Computed values

hexagonal gallium(III) nitride, Cd_Ga–Fe_Ga complex, charge -1, spin 5/2, about Cs symmetry, nucleus: Ga with 4 N at 1.94 to 1.95 Å, 3.17 Å from the atom with the most spin, mean of 2 alike, the higher in isotropic coupling's size of 2 such by HSE06 => quadrupole coupling eQVzz/h of ⁶⁹Ga 1.25 MHz, field-gradient asymmetry η 0.76, net spin on the atom (in its Voronoi cell) 0.008 electrons, net s spin on the atom (in its PAW sphere) 0.002 electrons, net p spin on the atom (in its PAW sphere) 0.004 electrons, net d spin on the atom (in its PAW sphere) 0.003 electrons
β-gallium(III) oxide (space group C2/m), Mo_Ga, charge 0, spin 3/2, on the Ga site with 6 O at a mean 2.00 Å, about Cs symmetry, nucleus: Ga with 4 O at 1.83 to 1.86 Å, 3.33 Å from the atom with the most spin by PBEsol on HSE06 geometries => quadrupole coupling eQVzz/h of ⁶⁹Ga 18.3 MHz, net spin on the atom (in its Voronoi cell) 0.006 electrons
IGZO (space group P2/m), W_In–Zn_Ga complex, Ga and Zn ordered in rows, charge +1, spin 1/2, on the In site with 6 O at a mean 2.19 Å, about C1 symmetry, nucleus: Ga with 5 O at 1.84 to 2.12 Å, 3.63 Å from the atom with the most spin by r2SCAN on HSE06 geometries => quadrupole coupling eQVzz/h of ⁶⁹Ga 27.5 MHz, net spin on the atom (in its Voronoi cell) 0.004 electrons